1. ScSiB3O8 in No. 19: DFT-r2SCAN computed band-gap energy 4.28 eV
2. CAs2O5 in P212121: DFT-r2SCAN enthalpy of formation -1.27 eV/atom
3. ZrPtSn in F-43m: DFT-r2SCAN calculated density 10.14 g/cm³, decomposition energy (negative if stable) 815 meV per atom, cohesive energy Ec 5.22 eV/atom
4. stannite-type Cu2ZnSiTe4: DFT-r2SCAN volume 26.6 Å³/atom
5. Li2GeSiO5 in No. 8: DFT-HSE06 computed smallest direct band-gap energy Eg,dir 5.67 eV
6. Al(SeH)Se in No. 6: r2SCAN+D4 net spin moment 0.00 Bohr magnetons per atom
7. ThCo2B2N in I4/mmm: phonons alone in r2SCAN, at 300 K mean free path of conduction electrons at 300 K with the r2SCAN meta-GGA 6.1 nm
8. CaSnF6 in No. 225: r2SCAN+rVV10 net spin moment 0.00 Bohr magnetons per atom